Computed values

HfCuSn (P-62m, No. 189); r2SCAN meta-GGA; energy difference ΔE with respect to the P63mc phase: 56.90 meV per atom
CaAgAs (P-62m, No. 189); WC; energy difference ΔE with respect to the P63mc phase: -59.11 meV per atom
ScAgNiGa (F-43m, No. 216); revTPSS (remark: doubtful: it includes the strain energy of another functional's geometry); energy difference ΔE with respect to the P63mc phase: 34.59 meV per atom
Te2Se (P63mc, No. 186), Cmc2₁ starting structure; B3LYP (remark: doubtful: it includes the strain energy of another functional's geometry); energy difference ΔE with respect to the P63mc phase: 0.08 meV per atom
zinc-blende silicon carbide; MEAM (force field); energy difference ΔE with respect to the P63mc phase: -4.27 meV per atom
indium selenide bromide (P21/m, No. 11); vdW-DF3-opt1; energy difference ΔE with respect to the P63mc phase: 5.93 meV per atom